Relaxed structures from a DFT study of Mo(CO)6 adsorbed on bare rutile SnO2(110)

They can include metastable forms and reference structures, such as a clean host or a free molecule. Learned potentials proposed many of the starting structures, and made any amorphous part.

A slab (C6MoO102Sn48), relaxed in r2SCAN+rVV10 with the first 72 atoms held:
157
Lattice="11.7086 0 0 4.0184 10.9974 0 0 0 34" pbc="T T F"
O 7.163 0.916 5
O 9.784 2.749 5
O 12.405 4.582 5
O 3.318 6.415 5
O 5.939 8.248 5
O 8.56 10.081 5
Sn 5.852 0 6.164
Sn 8.473 1.833 6.164
Sn 11.095 3.666 6.164
Sn 13.716 5.498 6.164
Sn 4.628 7.331 6.164
Sn 7.25 9.164 6.164
O 9.682 0.104 6.285
O 4.644 1.728 6.286
O 12.303 1.937 6.285
O 7.265 3.561 6.286
O 3.216 3.77 6.285
O 9.886 5.394 6.286
O 5.837 5.603 6.285
O 12.507 7.226 6.286
O 8.458 7.436 6.285
O 3.42 9.059 6.286
O 11.079 9.269 6.285
O 6.041 10.892 6.286
Sn 11.706 0 6.57
Sn 2.619 1.833 6.57
Sn 5.24 3.666 6.57
Sn 7.861 5.498 6.57
Sn 10.482 7.331 6.57
Sn 13.104 9.164 6.57
O 7.163 0.916 7.616
O 9.784 2.749 7.616
O 12.405 4.582 7.616
O 3.318 6.415 7.616
O 5.939 8.248 7.616
O 8.56 10.08 7.616
O 11.706 0 8.556
O 2.619 1.833 8.556
O 5.24 3.666 8.556
O 7.861 5.499 8.556
O 10.482 7.332 8.556
O 13.103 9.165 8.556
Sn 7.163 0.916 9.634
Sn 9.784 2.749 9.634
Sn 12.405 4.582 9.634
Sn 3.317 6.415 9.634
Sn 5.939 8.248 9.634
Sn 8.56 10.081 9.634
O 9.226 0.756 9.745
O 5.099 1.077 9.744
O 11.848 2.589 9.745
O 7.72 2.91 9.744
O 2.76 4.421 9.745
O 10.341 4.743 9.744
O 5.381 6.254 9.745
O 12.962 6.576 9.744
O 8.002 8.087 9.745
O 3.875 8.409 9.744
O 10.623 9.92 9.745
O 6.496 10.242 9.744
Sn 1.308 0.916 9.898
Sn 3.929 2.749 9.898
Sn 6.551 4.582 9.898
Sn 9.172 6.415 9.898
Sn 11.793 8.248 9.898
Sn 14.414 10.081 9.898
O 11.706 0 11.166
O 2.619 1.833 11.166
O 5.24 3.666 11.166
O 7.861 5.498 11.166
O 10.482 7.331 11.166
O 13.104 9.164 11.166
O 7.167 0.923 11.728
O 9.793 2.738 11.735
O 12.409 4.568 11.731
O 3.314 6.444 11.736
O 5.915 8.278 11.744
O 8.525 10.104 11.73
Sn 5.852 0.002 12.979
Sn 8.468 1.839 13.004
Sn 11.09 3.673 13.002
Sn 13.715 5.506 12.99
Sn 4.631 7.338 13.029
Sn 7.235 9.163 13.021
O 3.186 3.838 13.133
O 11.029 9.323 13.125
Sn 11.691 0.001 13.226
O 9.64 0.158 13.181
O 4.689 1.684 13.181
Sn 2.634 1.856 13.199
O 12.268 1.987 13.223
O 7.305 3.512 13.179
Sn 5.246 3.683 13.248
O 9.921 5.341 13.18
O 5.801 5.665 13.154
O 12.533 7.167 13.17
O 8.411 7.494 13.154
O 3.447 9.015 13.22
Sn 13.081 9.159 13.22
O 6.066 10.859 13.248
Sn 7.858 5.508 13.265
Sn 10.468 7.337 13.261
O 8.585 10.071 14.327
O 7.168 0.904 14.358
O 9.791 2.737 14.357
O 12.419 4.565 14.354
O 3.319 6.389 14.358
O 5.942 8.236 14.397
O 2.671 1.979 15.245
O 12.994 9.165 15.245
O 11.625 0.03 15.342
O 5.238 3.727 15.293
O 7.845 5.52 15.306
O 10.434 7.358 15.302
Sn 7.161 0.913 16.35
Sn 9.754 2.779 16.341
Sn 12.391 4.603 16.34
Sn 3.314 6.408 16.344
Sn 8.573 10.069 16.301
Sn 1.357 1.001 16.413
Sn 5.908 8.293 16.423
O 6.521 10.291 16.397
O 3.857 8.398 16.525
O 5.102 1.029 16.637
O 7.734 2.852 16.632
O 10.377 4.693 16.64
O 12.997 6.538 16.613
Sn 14.289 10.006 16.575
O 9.235 0.809 16.718
O 11.811 2.607 16.684
Sn 3.986 2.794 16.691
O 2.706 4.456 16.73
O 5.319 6.343 16.722
O 7.925 8.19 16.726
O 10.582 9.979 16.661
Sn 6.548 4.613 16.767
Sn 9.141 6.429 16.761
Sn 11.743 8.223 16.762
O 2.572 1.748 17.868
O 5.241 3.639 17.948
O 7.864 5.487 17.946
O 10.465 7.308 17.946
O 13.112 9.159 17.897
O 4.287 10.879 18.051
O 5.607 9.17 18.716
C 5.199 10.317 18.786
O 8.756 10.067 19.398
C 7.918 10.807 19.613
Mo 2.337 1.115 19.926
C 12.44 2.427 19.983
O 11.552 3.136 19.99
C 3.477 2.903 20.262
O 3.941 3.842 20.687
C 5.056 10.93 20.867
O 4.302 10.335 21.497
C 2.872 0.998 21.844
O 3.218 0.92 22.931

A slab (C6MoO102Sn48), relaxed in r2SCAN+rVV10 with the first 72 atoms held:
157
Lattice="11.7086 0 0 4.0184 10.9974 0 0 0 34" pbc="T T F"
O 7.163 0.916 5
O 9.784 2.749 5
O 12.405 4.582 5
O 3.318 6.415 5
O 5.939 8.248 5
O 8.56 10.081 5
Sn 5.852 0 6.164
Sn 8.473 1.833 6.164
Sn 11.095 3.666 6.164
Sn 13.716 5.498 6.164
Sn 4.628 7.331 6.164
Sn 7.25 9.164 6.164
O 9.682 0.104 6.285
O 4.644 1.728 6.286
O 12.303 1.937 6.285
O 7.265 3.561 6.286
O 3.216 3.77 6.285
O 9.886 5.394 6.286
O 5.837 5.603 6.285
O 12.507 7.226 6.286
O 8.458 7.436 6.285
O 3.42 9.059 6.286
O 11.079 9.269 6.285
O 6.041 10.892 6.286
Sn 11.706 0 6.57
Sn 2.619 1.833 6.57
Sn 5.24 3.666 6.57
Sn 7.861 5.498 6.57
Sn 10.482 7.331 6.57
Sn 13.104 9.164 6.57
O 7.163 0.916 7.616
O 9.784 2.749 7.616
O 12.405 4.582 7.616
O 3.318 6.415 7.616
O 5.939 8.248 7.616
O 8.56 10.08 7.616
O 11.706 0 8.556
O 2.619 1.833 8.556
O 5.24 3.666 8.556
O 7.861 5.499 8.556
O 10.482 7.332 8.556
O 13.103 9.165 8.556
Sn 7.163 0.916 9.634
Sn 9.784 2.749 9.634
Sn 12.405 4.582 9.634
Sn 3.317 6.415 9.634
Sn 5.939 8.248 9.634
Sn 8.56 10.081 9.634
O 9.226 0.756 9.745
O 5.099 1.077 9.744
O 11.848 2.589 9.745
O 7.72 2.91 9.744
O 2.76 4.421 9.745
O 10.341 4.743 9.744
O 5.381 6.254 9.745
O 12.962 6.576 9.744
O 8.002 8.087 9.745
O 3.875 8.409 9.744
O 10.623 9.92 9.745
O 6.496 10.242 9.744
Sn 1.308 0.916 9.898
Sn 3.929 2.749 9.898
Sn 6.551 4.582 9.898
Sn 9.172 6.415 9.898
Sn 11.793 8.248 9.898
Sn 14.414 10.081 9.898
O 11.706 0 11.166
O 2.619 1.833 11.166
O 5.24 3.666 11.166
O 7.861 5.498 11.166
O 10.482 7.331 11.166
O 13.104 9.164 11.166
O 7.172 0.907 11.733
O 9.797 2.728 11.732
O 12.417 4.561 11.73
O 3.314 6.426 11.732
O 5.925 8.267 11.732
O 8.545 10.099 11.732
Sn 5.855 -0.001 13.001
Sn 8.472 1.832 13.004
Sn 11.093 3.665 12.996
Sn 13.717 5.501 12.998
Sn 4.628 7.33 13.002
Sn 7.25 9.163 12.998
O 9.648 0.153 13.204
O 4.693 1.68 13.159
Sn 2.637 1.843 13.204
O 12.27 1.98 13.23
O 7.309 3.507 13.16
Sn 5.252 3.673 13.245
O 3.187 3.832 13.163
O 9.924 5.334 13.163
O 5.801 5.663 13.162
O 12.538 7.164 13.151
O 8.416 7.492 13.165
O 3.454 9.011 13.203
Sn 13.088 9.153 13.223
O 11.03 9.319 13.154
O 6.07 10.846 13.226
Sn 15.718 10.992 13.237
Sn 7.863 5.5 13.261
Sn 10.476 7.326 13.261
O 12.409 4.574 14.345
O 7.169 0.909 14.364
O 9.789 2.741 14.354
O 3.312 6.424 14.362
O 5.932 8.257 14.351
O 8.55 10.092 14.353
O 2.704 1.877 15.244
O 13.041 9.12 15.25
O 5.273 3.682 15.284
O 7.861 5.496 15.299
O 10.469 7.318 15.299
O 15.698 10.973 15.369
Sn 9.77 2.765 16.339
Sn 12.398 4.593 16.327
Sn 5.947 8.231 16.334
Sn 8.563 10.077 16.339
Sn 7.168 0.906 16.357
Sn 3.311 6.418 16.356
Sn 1.384 0.968 16.479
O 11.83 2.602 16.628
O 2.717 4.451 16.643
O 5.329 6.309 16.647
O 12.998 6.524 16.648
O 10.586 9.969 16.645
Sn 14.299 9.998 16.596
O 6.496 10.217 16.646
O 9.24 0.797 16.681
O 5.122 1.028 16.664
Sn 3.994 2.791 16.679
O 7.753 2.841 16.655
O 10.387 4.676 16.655
O 7.955 8.156 16.654
O 3.916 8.402 16.679
Sn 6.561 4.59 16.764
Sn 9.158 6.407 16.755
Sn 11.745 8.214 16.766
O 2.6 1.806 17.846
O 5.222 3.674 17.941
O 7.855 5.5 17.937
O 10.457 7.311 17.947
O 13.098 9.165 17.899
O 0.116 0.105 18.054
C 0.167 0.309 19.319
O 2.375 5.147 19.733
C 11.8 2.547 19.822
O 10.75 3.012 19.81
C 2.214 4.021 19.778
Mo 2.023 1.973 19.942
C 6.498 10.95 20.141
O 15.312 10.838 20.235
O 6.855 9.878 20.273
C 4.027 2.242 20.507
O 5.052 2.439 20.945
C 1.621 1.986 21.887
O 1.394 1.984 23.01

A slab (C6MoO102Sn48), relaxed in r2SCAN+rVV10 with the first 72 atoms held:
157
Lattice="11.7086 0 0 4.0184 10.9974 0 0 0 34" pbc="T T F"
O 7.163 0.916 5
O 9.784 2.749 5
O 12.405 4.582 5
O 3.318 6.415 5
O 5.939 8.248 5
O 8.56 10.081 5
Sn 5.852 0 6.164
Sn 8.473 1.833 6.164
Sn 11.095 3.666 6.164
Sn 13.716 5.498 6.164
Sn 4.628 7.331 6.164
Sn 7.25 9.164 6.164
O 9.682 0.104 6.285
O 4.644 1.728 6.286
O 12.303 1.937 6.285
O 7.265 3.561 6.286
O 3.216 3.77 6.285
O 9.886 5.394 6.286
O 5.837 5.603 6.285
O 12.507 7.226 6.286
O 8.458 7.436 6.285
O 3.42 9.059 6.286
O 11.079 9.269 6.285
O 6.041 10.892 6.286
Sn 11.706 0 6.57
Sn 2.619 1.833 6.57
Sn 5.24 3.666 6.57
Sn 7.861 5.498 6.57
Sn 10.482 7.331 6.57
Sn 13.104 9.164 6.57
O 7.163 0.916 7.616
O 9.784 2.749 7.616
O 12.405 4.582 7.616
O 3.318 6.415 7.616
O 5.939 8.248 7.616
O 8.56 10.08 7.616
O 11.706 0 8.556
O 2.619 1.833 8.556
O 5.24 3.666 8.556
O 7.861 5.499 8.556
O 10.482 7.332 8.556
O 13.103 9.165 8.556
Sn 7.163 0.916 9.634
Sn 9.784 2.749 9.634
Sn 12.405 4.582 9.634
Sn 3.317 6.415 9.634
Sn 5.939 8.248 9.634
Sn 8.56 10.081 9.634
O 9.226 0.756 9.745
O 5.099 1.077 9.744
O 11.848 2.589 9.745
O 7.72 2.91 9.744
O 2.76 4.421 9.745
O 10.341 4.743 9.744
O 5.381 6.254 9.745
O 12.962 6.576 9.744
O 8.002 8.087 9.745
O 3.875 8.409 9.744
O 10.623 9.92 9.745
O 6.496 10.242 9.744
Sn 1.308 0.916 9.898
Sn 3.929 2.749 9.898
Sn 6.551 4.582 9.898
Sn 9.172 6.415 9.898
Sn 11.793 8.248 9.898
Sn 14.414 10.081 9.898
O 11.706 0 11.166
O 2.619 1.833 11.166
O 5.24 3.666 11.166
O 7.861 5.498 11.166
O 10.482 7.331 11.166
O 13.104 9.164 11.166
O 7.164 0.926 11.726
O 9.775 2.751 11.726
O 12.396 4.583 11.716
O 3.316 6.42 11.716
O 5.935 8.251 11.716
O 8.562 10.089 11.716
Sn 5.856 0.006 12.995
Sn 8.472 1.834 13.013
Sn 11.087 3.664 12.995
Sn 13.713 5.5 12.975
Sn 4.626 7.334 12.985
Sn 7.249 9.167 12.975
O 9.643 0.159 13.142
O 12.262 1.994 13.135
O 3.175 3.829 13.129
O 5.795 5.663 13.132
O 12.545 7.173 13.144
O 8.416 7.494 13.129
O 3.458 9.005 13.145
O 11.04 9.327 13.135
O 6.078 10.838 13.144
O 4.68 1.676 13.15
Sn 2.615 1.836 13.247
O 7.3 3.51 13.158
Sn 5.236 3.67 13.244
O 9.922 5.341 13.151
Sn 7.859 5.503 13.244
Sn 10.48 7.336 13.247
Sn 11.704 0.003 13.251
Sn 13.102 9.167 13.251
O 7.165 0.908 14.348
O 9.791 2.744 14.348
O 12.42 4.581 14.315
O 3.32 6.412 14.326
O 5.941 8.245 14.326
O 8.555 10.067 14.315
O 11.705 0.001 15.271
O 2.602 1.852 15.265
O 5.215 3.698 15.263
O 7.839 5.533 15.263
O 10.47 7.354 15.265
O 13.102 9.166 15.271
Sn 12.412 4.588 16.294
Sn 3.316 6.422 16.308
Sn 5.933 8.251 16.308
Sn 8.552 10.076 16.294
Sn 7.152 0.915 16.352
Sn 9.788 2.759 16.352
O 5.109 1.021 16.512
O 10.39 4.714 16.512
O 9.182 0.819 16.613
O 11.823 2.659 16.585
O 7.752 2.864 16.557
O 2.728 4.485 16.621
O 5.341 6.312 16.628
O 13.001 6.527 16.591
O 7.954 8.14 16.621
O 3.91 8.359 16.601
O 10.566 9.967 16.585
O 6.528 10.189 16.591
Sn 1.304 0.926 16.716
Sn 3.928 2.745 16.702
Sn 6.552 4.58 16.682
Sn 9.176 6.415 16.702
Sn 11.785 8.255 16.716
Sn 14.405 10.094 16.716
O 11.7 0.011 17.888
O 2.631 1.826 17.887
O 5.274 3.625 17.877
O 7.888 5.453 17.877
O 10.485 7.318 17.887
O 13.095 9.174 17.888
O 6.84 0.917 18.79
O 9.894 3.053 18.79
C 7.039 1.661 19.655
C 9.127 3.12 19.655
O 5.936 5.462 20.178
C 6.574 4.55 20.396
Mo 7.712 2.921 21.057
C 8.786 1.385 21.887
O 9.379 0.537 22.363
C 6.14 2.476 22.353
C 8.67 4.245 22.353
O 5.27 2.191 23.027
O 9.237 4.964 23.028
